Simulation summary

1. B2InO6Sr [#148]: DFT-PBEsol electronic DOS in a window of about ±0.2 eV centered on the Fermi energy 0.562 states/eV per atom, G_Hill 35.63 GPa, VRH Young's modulus 95.32 GPa, c11 180.6 GPa, c12 83.78 GPa, c13 73.26 GPa
2. AlIn2Sb3 [#8]: DFT (LDA) ΔEf -0.13 eV/atom